the reaction Mo(C6H6)2(g) + 2 SiH3N(CH3)2(g) → MoSi2(s) + C6H6(g) + 2 CH3NCH2(g) + 3 C2H2(g) + 4 H2(g) / r²SCAN+rVV10//rev-vdW-DF2 (remark: this method missed its lab check, putting depositions too far uphill) / electronic energy change of the reaction, ΔE: 7.43 eV / reaction free energy at 200 °C with each gas at 1 bar: 1.96 eV / reaction free energy at 300 °C with each gas at 1 bar: 0.97 eV / reaction free energy at 400 °C with each gas at 1 bar: -0.02 eV
reaction Cu(hfac)(cod)(g) + Al(CH3)3(g) + 10 H2(g) → CuAl(s) + cod(g) + CH3CCH(g) + C2H4(g) + 3 CH4(g) + 2 H2O(g) + 6 HF(g), cod: 1,5-cyclooctadiene, hfac: hexafluoroacetylacetonate / optB88-vdW//rev-vdW-DF2 (remark: this method missed its lab check, putting depositions too far uphill) / electronic energy change of the reaction, ΔE: -4.63 eV / reaction free energy at 200 °C with each gas at 1 bar: -5.53 eV / reaction free energy at 300 °C with each gas at 1 bar: -5.99 eV / reaction free energy at 400 °C with each gas at 1 bar: -6.42 eV
reaction Co(CO)₄(g) + 6 SiH₂I₂(g) → CoSi₂(s) + 4 SiHI₃(g) + 4 CO(g) + 4 H₂(g) / r²SCAN+rVV10//rev-vdW-DF2 (remark: this method missed its lab check, putting depositions too far uphill) / electronic energy change of the reaction, ΔE: 0.85 eV / reaction free energy at 200 °C with each gas at 1 bar: -2.01 eV / reaction free energy at 300 °C with each gas at 1 bar: -2.54 eV / reaction free energy at 400 °C with each gas at 1 bar: -3.08 eV
the reaction Ni(tmeda)Cl2(g) + SiH4(g) → Ni(s) + tmeda(g) + SiCl2(g) + 2 H2(g), tmeda: tetramethylethylenediamine / rev-vdW-DF2 (remark: this method missed its lab check, putting depositions too far uphill) / electronic energy change of the reaction, ΔE: 0.45 eV / reaction free energy at 200 °C with each gas at 1 bar: -1.22 eV / reaction free energy at 300 °C with each gas at 1 bar: -1.53 eV / reaction free energy at 400 °C with each gas at 1 bar: -1.83 eV
the reaction 3 MoBr4(g) + 5 SiH3CH3(g) → Mo3Si(s) + 4 SiHBr3(g) + 11/2 H2(g) + 5 CH3(g) / rev-vdW-DF2 (remark: this method missed its lab check, putting depositions too far uphill) / electronic energy change of the reaction, ΔE: 2.92 eV / reaction free energy at 200 °C with each gas at 1 bar: -1.22 eV / reaction free energy at 300 °C with each gas at 1 bar: -1.94 eV / reaction free energy at 400 °C with each gas at 1 bar: -2.67 eV
reaction Cu(hfac)(vtms)(g) + 1/2 HCOOH(g) → Cu(s) + Hhfac(g) + vtms(g) + 1/2 CO2(g), Hhfac: hexafluoroacetylacetone (enol), hfac: hexafluoroacetylacetonate, vtms: vinyltrimethylsilane, SiC5H12 / RPBE//rev-vdW-DF2 (remark: this method missed its lab check, putting depositions too far uphill) / electronic energy change of the reaction, ΔE: -0.17 eV / reaction free energy at 200 °C with each gas at 1 bar: -1.04 eV / reaction free energy at 300 °C with each gas at 1 bar: -1.21 eV / reaction free energy at 400 °C with each gas at 1 bar: -1.38 eV
the reaction Mo(C6H6)2(g) + 3 N2H4(g) → Mo(s) + C6H6(g) + 6 HCN(g) + 6 H2(g) / r²SCAN+rVV10//rev-vdW-DF2 (remark: this method missed its lab check, putting depositions too far uphill) / electronic energy change of the reaction, ΔE: 6.64 eV / reaction free energy at 200 °C with each gas at 1 bar: -1.31 eV / reaction free energy at 300 °C with each gas at 1 bar: -2.62 eV / reaction free energy at 400 °C with each gas at 1 bar: -3.94 eV
reaction 11 W(s) + W(C6H6)2(g) → 12 WC(s) + 6 H2(g) / rev-vdW-DF2 (remark: this method missed its lab check, putting depositions too far uphill) / electronic energy change of the reaction, ΔE: -8.59 eV / reaction free energy at 200 °C with each gas at 1 bar: -12.39 eV / reaction free energy at 300 °C with each gas at 1 bar: -12.88 eV / reaction free energy at 400 °C with each gas at 1 bar: -13.36 eV
the reaction W(CH3)6(g) + 12 O3(g) → W(s) + 6 CO2(g) + 9 H2(g) + 12 O2(g) / rev-vdW-DF2 (remark: this method missed its lab check, putting depositions too far uphill) / electronic energy change of the reaction, ΔE: -40.19 eV / reaction free energy at 200 °C with each gas at 1 bar: -49.91 eV / reaction free energy at 300 °C with each gas at 1 bar: -51.67 eV / reaction free energy at 400 °C with each gas at 1 bar: -53.43 eV
reaction 5 Mo((CH3)3CN)2(N(CH3)2)2(g) + 3 SiH4(g) → Mo5Si3(s) + 10 CH3C(CH2)CH3(g) + 20 HCN(g) + 31 H2(g) / r²SCAN+rVV10//rev-vdW-DF2 (remark: this method missed its lab check, putting depositions too far uphill) / electronic energy change of the reaction, ΔE: 44.89 eV / reaction free energy at 200 °C with each gas at 1 bar: 1.75 eV / reaction free energy at 300 °C with each gas at 1 bar: -5.68 eV / reaction free energy at 400 °C with each gas at 1 bar: -13.16 eV
the reaction Co(CO)3(NO)(g) + 3/2 O2(g) → Co(s) + 3 CO2(g) + NO(g) / optB88-vdW//rev-vdW-DF2 (remark: this method missed its lab check, putting depositions too far uphill) / electronic energy change of the reaction, ΔE: -5.68 eV / reaction free energy at 200 °C with each gas at 1 bar: -6.34 eV / reaction free energy at 300 °C with each gas at 1 bar: -6.48 eV / reaction free energy at 400 °C with each gas at 1 bar: -6.62 eV
reaction 2 Ni(iPr-dad)2(g) + 3 AlH3(N(CH3)3)(g) → Ni2Al3(s) + 3 N(CH3)3(g) + 32/3 CH3CCH(g) + 19/6 H2(g) + 8 NH3(g), iPr-dad: 1,4-diisopropyl-1,4-diazabutadiene / rev-vdW-DF2 (remark: this method missed its lab check, putting depositions too far uphill) / electronic energy change of the reaction, ΔE: 17.00 eV / reaction free energy at 200 °C with each gas at 1 bar: 0.18 eV / reaction free energy at 300 °C with each gas at 1 bar: -3.05 eV / reaction free energy at 400 °C with each gas at 1 bar: -6.27 eV
the reaction PtF6(g) + 3 N2H4(g) → Pt(s) + 3 NHNH(g) + 6 HF(g) / rev-vdW-DF2 (remark: this method missed its lab check, putting depositions too far uphill) / electronic energy change of the reaction, ΔE: -4.53 eV / reaction free energy at 200 °C with each gas at 1 bar: -8.35 eV / reaction free energy at 300 °C with each gas at 1 bar: -9.05 eV / reaction free energy at 400 °C with each gas at 1 bar: -9.75 eV
reaction HfBr₄(g) + 3 SiH₃CH₃(g) → HfSi(s) + 2 SiBr₂(g) + 3 H₂(g) + 3 CH₄(g) / rev-vdW-DF2 (remark: this method missed its lab check, putting depositions too far uphill) / electronic energy change of the reaction, ΔE: 2.52 eV / reaction free energy at 200 °C with each gas at 1 bar: 0.29 eV / reaction free energy at 300 °C with each gas at 1 bar: -0.17 eV / reaction free energy at 400 °C with each gas at 1 bar: -0.62 eV
reaction Ru(PhEt)(chd)(g) + 16 H2O(g) → Ru(s) + C6H6(g) + 8 CO2(g) + 22 H2(g), PhEt: ethylbenzene, chd: 1,3-cyclohexadiene / optB88-vdW//rev-vdW-DF2 (remark: this method missed its lab check, putting depositions too far uphill) / electronic energy change of the reaction, ΔE: 6.45 eV / reaction free energy at 200 °C with each gas at 1 bar: -4.87 eV / reaction free energy at 300 °C with each gas at 1 bar: -6.40 eV / reaction free energy at 400 °C with each gas at 1 bar: -8.00 eV
reaction RuH2(PF3)4(g) + AlH(CH3)2(g) → RuAl(s) + 4 PF3(g) + 1/2 H2(g) + 2 CH4(g) / r²SCAN+rVV10//rev-vdW-DF2 (remark: this method missed its lab check, putting depositions too far uphill) / electronic energy change of the reaction, ΔE: -0.17 eV / reaction free energy at 200 °C with each gas at 1 bar: -3.15 eV / reaction free energy at 300 °C with each gas at 1 bar: -3.75 eV / reaction free energy at 400 °C with each gas at 1 bar: -4.33 eV
growth of solid Ti₅Si₃ from vapor-phase reactants (5 Ti(CH₃)Cl₃ + 7 Si₃H₈ → Ti₅Si₃ + 3 SiH₃CH₃↑ + 15 SiH₃Cl↑ + 2 CH₄↑) / rev-vdW-DF2 (remark: this method missed its lab check, putting depositions too far uphill) / electronic energy change of the reaction, ΔE: -3.88 eV / reaction free energy at 200 °C with each gas at 1 bar: -7.06 eV / reaction free energy at 300 °C with each gas at 1 bar: -7.73 eV / reaction free energy at 400 °C with each gas at 1 bar: -8.37 eV
reaction Rh(EtCp)(cod)(g) + 30 HCOOH(g) → Rh(s) + 45 CO(g) + 51/2 H2(g) + 15 H2O(g), cod: 1,5-cyclooctadiene / r²SCAN+rVV10//rev-vdW-DF2 (remark: this method missed its lab check, putting depositions too far uphill) / electronic energy change of the reaction, ΔE: 53.71 eV / reaction free energy at 200 °C with each gas at 1 bar: 8.84 eV / reaction free energy at 300 °C with each gas at 1 bar: 1.11 eV / reaction free energy at 400 °C with each gas at 1 bar: -6.64 eV
the reaction 11/3 Ni2Al3(s) + Ni(CO)4(g) → 4/3 Al2O3(s) + 25/3 NiAl(s) + 4 C(s) / r²SCAN+rVV10//rev-vdW-DF2 (remark: this method missed its lab check, putting depositions too far uphill) / electronic energy change of the reaction, ΔE: -16.81 eV / reaction free energy at 200 °C with each gas at 1 bar: -15.10 eV / reaction free energy at 300 °C with each gas at 1 bar: -14.76 eV / reaction free energy at 400 °C with each gas at 1 bar: -14.42 eV
reaction 9 Cu(acac)2(g) + 18 [Al(CH3)2Cl]2(g) → Cu9Al4(s) + 18 Al(acac)Cl2(g) + 14 Al(CH3)3(g) + 30 CH3(g), acac: acetylacetonate / RPBE//rev-vdW-DF2 (remark: this method missed its lab check, putting depositions too far uphill) / electronic energy change of the reaction, ΔE: 25.31 eV / reaction free energy at 200 °C with each gas at 1 bar: -2.80 eV / reaction free energy at 300 °C with each gas at 1 bar: -7.90 eV / reaction free energy at 400 °C with each gas at 1 bar: -12.91 eV
the reaction Ru(acac)2(CO)2(g) + 3 [AlH(CH3)2]2(g) → RuAl6(s) + 2 CH3CCC(CH3)O(g) + 2 CO(g) + H2(g) + 10 CH3(g) + 2 CH4(g) + 2 H2O(g), acac: acetylacetonate / optB88-vdW//rev-vdW-DF2 (remark: this method missed its lab check, putting depositions too far uphill) / electronic energy change of the reaction, ΔE: 22.98 eV / reaction free energy at 200 °C with each gas at 1 bar: 11.56 eV / reaction free energy at 300 °C with each gas at 1 bar: 9.41 eV / reaction free energy at 400 °C with each gas at 1 bar: 7.28 eV
the reaction Ni(iPr-amd)2(g) + 5/2 [AlH(CH3)2]2(g) → NiAl3(s) + 2 Al(iPr-amd)(CH3)2(g) + CH3(g) + 5 CH4(g), iPr-amd: N,N'-diisopropylacetamidinate / RPBE//rev-vdW-DF2 (remark: this method missed its lab check, putting depositions too far uphill) / electronic energy change of the reaction, ΔE: -6.22 eV / reaction free energy at 200 °C with each gas at 1 bar: -8.43 eV / reaction free energy at 300 °C with each gas at 1 bar: -8.92 eV / reaction free energy at 400 °C with each gas at 1 bar: -9.40 eV
reaction 15 NiSi2(s) + Ni(EtCp)2(g) → 16 NiSi(s) + 14 SiC(s) + 9 H2(g) / r²SCAN+rVV10//rev-vdW-DF2 (remark: this method missed its lab check, putting depositions too far uphill) / electronic energy change of the reaction, ΔE: -8.69 eV / reaction free energy at 200 °C with each gas at 1 bar: -13.90 eV / reaction free energy at 300 °C with each gas at 1 bar: -14.57 eV / reaction free energy at 400 °C with each gas at 1 bar: -15.25 eV
reaction TiCl4(g) + 5/2 SiH3N(CH3)2(g) → TiSi2(s) + 5/2 CH3NCH2(g) + 1/2 SiCl2(g) + 7/2 H2(g) + 3 HCl(g) / rev-vdW-DF2 (remark: this method missed its lab check, putting depositions too far uphill) / electronic energy change of the reaction, ΔE: 6.33 eV / reaction free energy at 200 °C with each gas at 1 bar: 2.15 eV / reaction free energy at 300 °C with each gas at 1 bar: 1.41 eV / reaction free energy at 400 °C with each gas at 1 bar: 0.65 eV
reaction Ti(N(CH3)2)3Cp(g) + N2H4(g) → TiN(s) + CpH(g) + HN(CH3)2(g) + 2 CH3NCH2(g) + 1/2 H2(g) + NH3(g) / optB88-vdW//rev-vdW-DF2 (remark: this method missed its lab check, putting depositions too far uphill) / electronic energy change of the reaction, ΔE: -0.07 eV / reaction free energy at 200 °C with each gas at 1 bar: -2.97 eV / reaction free energy at 300 °C with each gas at 1 bar: -3.50 eV / reaction free energy at 400 °C with each gas at 1 bar: -4.01 eV
the reaction ScCl3(g) + 7 SiHCl3(g) → ScSi(s) + 6 SiCl4(g) + 7/2 H2(g) / r²SCAN+rVV10//rev-vdW-DF2 (remark: this method missed its lab check, putting depositions too far uphill) / electronic energy change of the reaction, ΔE: 0.38 eV / reaction free energy at 200 °C with each gas at 1 bar: 0.30 eV / reaction free energy at 300 °C with each gas at 1 bar: 0.30 eV / reaction free energy at 400 °C with each gas at 1 bar: 0.31 eV
reaction ZrCl₄(g) + 4 SiH₃N(CH₃)₂(g) → ZrSi₂(s) + 4 CH₃NCH₂(g) + 2 SiCl₂(g) + 8 H₂(g) / rev-vdW-DF2 (remark: this method missed its lab check, putting depositions too far uphill) / electronic energy change of the reaction, ΔE: 8.61 eV / reaction free energy at 200 °C with each gas at 1 bar: 2.19 eV / reaction free energy at 300 °C with each gas at 1 bar: 1.07 eV / reaction free energy at 400 °C with each gas at 1 bar: -0.07 eV
the reaction Ni(CH2CHCH2)2(g) + SiH2I2(g) → NiSi(s) + 3 C2H2(g) + 3 H2(g) + I2(g) / rev-vdW-DF2 (remark: this method missed its lab check, putting depositions too far uphill) / electronic energy change of the reaction, ΔE: 6.34 eV / reaction free energy at 200 °C with each gas at 1 bar: 2.51 eV / reaction free energy at 300 °C with each gas at 1 bar: 1.85 eV / reaction free energy at 400 °C with each gas at 1 bar: 1.17 eV
reaction Ni(s) + Zn(C2H5)2(g) → NiZn(s) + 3/2 C(s) + 5/2 CH4(g) / optB88-vdW//rev-vdW-DF2 (remark: this method missed its lab check, putting depositions too far uphill) / electronic energy change of the reaction, ΔE: -2.77 eV / reaction free energy at 200 °C with each gas at 1 bar: -3.52 eV / reaction free energy at 300 °C with each gas at 1 bar: -3.66 eV / reaction free energy at 400 °C with each gas at 1 bar: -3.79 eV
reaction Ir(EtCp)(chd)(g) + 9/2 CH3OH(g) → Ir(s) + 13/2 C2H4(g) + 9/2 HCHO(g), chd: 1,3-cyclohexadiene / RPBE//rev-vdW-DF2 (remark: this method missed its lab check, putting depositions too far uphill) / electronic energy change of the reaction, ΔE: 4.76 eV / reaction free energy at 200 °C with each gas at 1 bar: -0.42 eV / reaction free energy at 300 °C with each gas at 1 bar: -1.33 eV / reaction free energy at 400 °C with each gas at 1 bar: -2.24 eV
the reaction 13/2 [Al(N(CH3)2)3]2(g) + 12 Ti(CH3)Cl3(g) → Ti3Al(s) + 12 Al(N(CH3)2)2(CH3)(g) + 9 TiCl4(g) + 15 CH3NCH2(g) + 15/2 H2(g) / RPBE//rev-vdW-DF2 (remark: this method missed its lab check, putting depositions too far uphill) / electronic energy change of the reaction, ΔE: 21.17 eV / reaction free energy at 200 °C with each gas at 1 bar: -1.41 eV / reaction free energy at 300 °C with each gas at 1 bar: -5.51 eV / reaction free energy at 400 °C with each gas at 1 bar: -9.59 eV
reaction 2 Ni(dmap)2(g) + SiH2I2(g) → Ni2Si(s) + 2 Hdmap(g) + 2 CH3N(CH3)CH2C(CH3)O(g) + H2(g) + I2(g), Hdmap: 1-dimethylamino-2-propanol, dmap: 1-dimethylamino-2-propoxide / RPBE//rev-vdW-DF2 (remark: this method missed its lab check, putting depositions too far uphill) / electronic energy change of the reaction, ΔE: -1.40 eV / reaction free energy at 200 °C with each gas at 1 bar: -4.43 eV / reaction free energy at 300 °C with each gas at 1 bar: -5.02 eV / reaction free energy at 400 °C with each gas at 1 bar: -5.60 eV